First-principles data

Crystal  System  Functional  Remark  Internuclear distance of the oxygen-silicon bond [Å]  O–Si(ads) bond length [Å]
hydroxylated α-cristobalite SiO₂(101) (single silanols, 4.9 OH/nm²)  surface O atom (bonded to Si, and to Si of the adsorbate; 0.1 Å above the adsorbate-free surface's top heavy atom) beside the adsorbed product of the step O-H* + Si2H6 → O-SiH3* + SiH4, coverage 0.61 per nm²  r2SCAN+rVV10  the product may have lower forms  1.60  1.63